First-principles data

CCSD(T) with measured sublimation enthalpies predicts that the reaction Ru(tmm)(CO)3(g) + 11 O3(g) → Ru(s) + 4 CO2(g) + 3 CO(g) + 11 O2(g) + 3 H2O(g) (tmm: trimethylenemethane) has a reaction enthalpy at 298 K of -39.69 eV.

ωB97M-V with measured sublimation enthalpies predicts that the reaction Mo(PhMe)2(g) + 6 CH3CH(CH3)OH(g) → Mo(s) + 6 CH3C(CH3)O(g) + 14/3 CH3CHCH2(g) (remark: this method missed its lab check) has a reaction enthalpy at 298 K of 1.36 eV.

ωB97M(2) with measured sublimation enthalpies gives the reaction Rh(C2H4)2Cp(g) + 5/2 CH3OH(g) → Rh(s) + 2 C2H4(g) + 5/2 HCHO(g) + 5/2 C2H2(g) + 5/2 H2(g) (remark: the same calculation in ωB97M-V missed its lab check) a reaction enthalpy at 298 K of 7.59 eV.

ωB97M-V with measured sublimation enthalpies gives the reaction IrH(PF3)4(g) + 9/2 H2O2(g) → Ir(s) + 4 POF3(g) + 5 H2O(g) (remark: this method missed its lab check) a reaction enthalpy at 298 K of -15.37 eV.